First-principles data

HSE gives rhombohedral InGaPAs (R3m) a volume of 24.3 Å³/atom.
WC predicts that rhombohedral WGa2 (R-3m) has a volume of 16.7 Å³/atom.
MACE-MPA-0 (machine-learned potential) predicts that Ti2Nb2Ru (R-3m) has a volume of 16.6 Å³/atom.
AM05 gives trigonal Cd4Pb2Se5Te (P3m1) (at 0.5 GPa) a volume of 32.6 Å³/atom.
GGA-PBEsol gives KLi2Sb (Fm-3m) a volume of 22.6 Å³/atom.
PET-MAD-S 1.6 (machine-learned potential) gives cubic Cs2NaAsCl6 (Fm-3m) a volume of 29.1 Å³/atom.
r2SCAN+rVV10 predicts that rhombohedral W2TiSi2C5 (R3m) has a volume of 11.8 Å³/atom.
vdW-DF2 predicts that cubic MgHfIrGa (F-43m) has a volume of 18.1 Å³/atom.
MACE-MPA-0 (machine-learned potential) gives cubic Sr6AlFeO2 (Fm-3m) (-0.5% uniaxial strain along [111]) a volume of 28.2 Å³/atom.
r2SCAN+SOC gives W3N (P6322) a volume of 13.2 Å³/atom.
HSE03 gives In4AlSb5 (Imm2) a volume of 34.0 Å³/atom.
Stillinger-Weber (force field) gives Hg4S3Te (Cm) a volume of 27.0 Å³/atom.
r²SCAN gives rhombohedral Ti3Nb3Ir2 (R32) a volume of 16.3 Å³/atom.
N12 predicts that La2Ag3Si (Pmm2) has a volume of 23.2 Å³/atom.
GGA-PBEsol predicts that monoclinic Cs2KTlF4 (Cm) has a volume of 24.2 Å³/atom.
GGA-PBEsol predicts that rhombohedral ScInS2 (R3m) has a volume of 21.5 Å³/atom.